DFT results

| formula | case | theory | remark | NQCC C_Q for Ga-71 [MHz] |
|---|---|---|---|---|
| amorphous InGaZnO4 | Ga atom (bonded to 4 O at 1.84 to 1.88 Å), defect-free, quenched sample 5 | LAK on r²SCAN geometries | such values missed their lab check; a learned potential made the glass | 8.9 |